| crystal | symmetry | case | functional | lowest Γ-point phonon frequency excluding acoustic modes (imaginary reported as negative) [1/cm] |
|---|---|---|---|---|
| tetragonal tungstic oxide | P4/nmm | -3% equibiaxial strain in (001), other strain components zero | SevenNet-0 (machine-learned potential) | -173.6 |
| Hf2N2S | P63/mmc | -1.5% biaxial strain in the (0001) plane | PBEsol | 54.38 |
| K₃Cl₂Br | P3̄m1 | biaxial ε∥ = -2%, (0001) plane | CHGNet 0.3.0 (machine-learned potential) | 54.24 |
| tungsten cobalt copper silicide (W₈CoCuSi₂) | P422 | - | SevenNet-0 (machine-learned potential) | 64.25 |
| rutile stannic oxide | P4₂/mnm | biaxial ε∥ = -1.5%, (001) plane | PET-OMat-S (machine-learned potential) | 62.19 |
| tantalum tungsten molybdenum sulfide (TaWMo₂S₈) | Pmm2 | - | GFN1-xTB (tight binding) | 21.39 |
| ferroelectric sodium nitrite | - | under uniaxial strain of +1.6% in the [010] direction | CHGNet 0.3.0 (machine-learned potential) | 57.94 |
| Sn2NCl | P-4m2 | - | PET-OMat-S (machine-learned potential) | -44.59 |